{"formula": "cluster of 4 Cu atoms on the 2×1-reconstructed Si(100) surface with one H adsorbed on each dimer atom", "case": "lowest-energy structure found, unreacted with the surface", "xc": "DFT-PBEsol", "remark": "the same calculation in r2SCAN+rVV10 missed its lab check; an atom lies within the surface; includes the cost of raising sunken adatoms to the surface; rests on an intact structure that is metastable against reacting with the surface; the flat form isn't level", "binding energy per atom relative to isolated adatoms (positive = bound) [eV]": 0.39, "E_(N−1) + E1 − EN (adsorbed clusters and isolated adatom) [eV]": 0.71}
{"formula": "Pd_6 cluster on α-cristobalite SiO2(101) with 4.9 single silanols per nm²", "case": "lowest-energy structure found, unreacted with the surface", "xc": "DFT-PBEsol", "remark": "the same calculation in r2SCAN+rVV10 missed its lab check; may include a change of the surface itself", "binding energy per atom relative to isolated adatoms (positive = bound) [eV]": 0.89, "E_(N−1) + E1 − EN (adsorbed clusters and isolated adatom) [eV]": 1.46, "energy per metal atom referenced to the bulk phase of the metal [eV]": 1.95, "per-atom atomization energy of the supported cluster, to free atoms and the bare surface [eV]": 2.49, "splitting energy into 4-atom + 2-atom adsorbed clusters [eV]": 2.31}
{"formula": "Rh_2 on clean TiN(100)", "case": "lowest-energy structure found, unreacted with the surface", "xc": "DFT-PBEsol", "remark": "the same calculation in r2SCAN+rVV10 missed its lab check", "binding energy per atom relative to isolated adatoms (positive = bound) [eV]": 0.37, "E_(N−1) + E1 − EN (adsorbed clusters and isolated adatom) [eV]": 0.73, "energy per metal atom referenced to the bulk phase of the metal [eV]": 1.78, "per-atom atomization energy of the supported cluster, to free atoms and the bare surface [eV]": 4.89}